Computed values

Formula, Theory, Remark, Result
ring-opening reaction of cyclo[CCHCHCHCCHCHCH]* to adsorbed CHCHCCHCHCHCCH over Rh(100), harmonic transition-state theory on RPBE//rev-vdW-DF2, -, log10 of the forward rate constant in s⁻¹ (200 °C) 5.6; log10 of the forward rate constant in s⁻¹ (300 °C) 7.0; log10 of the forward rate constant in s⁻¹ (400 °C) 7.9; log10 of the backward rate constant in s⁻¹ (300 °C) -4.2
*CF3C(O)O → *CF2C(O)O + *F over Ir(100), harmonic transition-state theory on optB88-vdW//rev-vdW-DF2, the same calculation in rev-vdW-DF2 missed its lab check on barriers, "log10 of the forward rate constant in s⁻¹ (200 °C) 0.2; log10 of the forward rate constant in s⁻¹ (300 °C) 2.4; log10 of the forward rate constant in s⁻¹ (400 °C) 4.0; log10 of the backward rate constant in s⁻¹ (300 °C, per site at unit coverages) 2.3"